r²SCAN+rVV10//rev-vdW-DF2 predicts that CH3 adsorbed on Al-terminated θ-CuAl2(001) precovered with 2.2 acac per nm² (1.83 nm² cell, acac: acetylacetonate) (remark: the same calculation in rev-vdW-DF2 missed its lab check on clean surfaces; the surface itself rearranges; the layer rearranges into a higher form than its reference, and a lower one may exist; the layer has a lower arrangement that the search missed; the clean surface's cell may differ in width) has an E<sub>ads</sub> − E<sub>ads</sub>(clean surface), positive if weaker of -0.04 eV.

RPBE//rev-vdW-DF2 predicts that Al(C<sub>2</sub>H<sub>5</sub>)<sub>3</sub>* on Al/Sc-terminated Al<sub>3</sub>Sc(111) precovered with 6.9 Cl*/nm² (1.16 nm² cell) (remark: the same calculation in rev-vdW-DF2 missed its lab check on clean surfaces; it binds differently on the clean surface) has an E<sub>ads</sub> − E<sub>ads</sub>(clean surface), positive if weaker of 0.40 eV.

rev-vdW-DF2 gives Al(N(CH3)3) adsorbed on Rh(111) precovered with 9.9 AlCl per nm² (1.01 nm² cell) (remark: this method missed its lab check on clean surfaces; an adsorbed state may be short-lived; it binds differently on the clean surface) an E<sub>ads</sub> − E<sub>ads</sub>(clean surface), positive if weaker of 2.57 eV.

RPBE//rev-vdW-DF2 gives (CH3)3CNH2 adsorbed on Ru(0001) precovered with 1.9 (EtCp) per nm² (1.59 nm² cell) (remark: the same calculation in rev-vdW-DF2 missed its lab check on clean surfaces; the clean surface's cell may differ in width) an E<sub>ads</sub> − E<sub>ads</sub>(clean surface), positive if weaker of 0.44 eV.

r²SCAN+rVV10//rev-vdW-DF2 gives Ni(acac)2 adsorbed on Al/Ni-terminated NiAl(110) precovered with 7.3 CH3 per nm² (1.64 nm² cell, acac: acetylacetonate) (remark: the same calculation in rev-vdW-DF2 missed its lab check on clean surfaces; it binds differently on the clean surface) an E<sub>ads</sub> − E<sub>ads</sub>(clean surface), positive if weaker of 1.23 eV.

r²SCAN+rVV10//rev-vdW-DF2 gives MoO<sub>2</sub>Cl<sub>2</sub> adsorbed on Si-precovered Mo(110) with 10.7 Si atoms per nm² (1.12 nm² cell) (remark: the same calculation in rev-vdW-DF2 missed its lab check on clean surfaces; an adsorbed state may be short-lived; it may split as it lands) an E<sub>ads</sub> − E<sub>ads</sub>(clean surface), positive if weaker of 2.86 eV.

RPBE//rev-vdW-DF2 predicts that adsorbed Si<sub>3</sub>H<sub>8</sub> on the silicon-terminated (111) surface of C54-phase TiSi<sub>2</sub> already bearing 10.3 chlorine adatoms per square nanometer (1.36 nm² cell) (remark: the same calculation in rev-vdW-DF2 missed its lab check on clean surfaces; the surface itself rearranges; the layer rearranges into a lower form than its reference; an adsorbed state may be short-lived; it may split as it lands; the layer has a lower arrangement that the search missed; may include a further rebuilding of the surface; it binds differently on the clean surface) has an E<sub>ads</sub> − E<sub>ads</sub>(clean surface), positive if weaker of -0.24 eV.

rev-vdW-DF2 gives PF3 adsorbed on Al-terminated RuAl(100) precovered with 7.4 Al per nm² (1.07 nm² cell) (remark: this method missed its lab check on clean surfaces; an adsorbate has partly split; an adsorbed state may be short-lived) an E<sub>ads</sub> − E<sub>ads</sub>(clean surface), positive if weaker of 1.18 eV.

RPBE//rev-vdW-DF2 predicts that NH<sub>3</sub> adsorbed on a (111) iridium surface already carrying 1.9 acetylacetonate groups per square nanometer (1.61 nm² cell, acac: acetylacetonate) (remark: the same calculation in rev-vdW-DF2 missed its lab check on clean surfaces; the clean surface's cell may differ in width) has an E<sub>ads</sub> − E<sub>ads</sub>(clean surface), positive if weaker of 0.15 eV.

rev-vdW-DF2 predicts that SiH<sub>2</sub>Cl<sub>2</sub>/NiSi(111) (Ni/Si termination, Cp precoverage 1.9 nm⁻²) (1.54 nm² cell) (remark: this method missed its lab check on clean surfaces; an adsorbed state may be short-lived; the clean surface's cell may differ in width) has an E<sub>ads</sub> − E<sub>ads</sub>(clean surface), positive if weaker of -0.06 eV.

r²SCAN+rVV10//rev-vdW-DF2 gives SiHCl<sub>2</sub> on CH<sub>2</sub>CHCH<sub>2</sub>-covered, Si-terminated CoSi<sub>2</sub>(111) (CH<sub>2</sub>CHCH<sub>2</sub> coverage 6.3 nm⁻²) (1.12 nm² cell) (remark: the same calculation in rev-vdW-DF2 missed its lab check on clean surfaces; the surface itself rearranges; an adsorbed state may be short-lived; the search may have missed a lower arrangement of the layer; it binds differently on the clean surface) an E<sub>ads</sub> − E<sub>ads</sub>(clean surface), positive if weaker of 2.33 eV.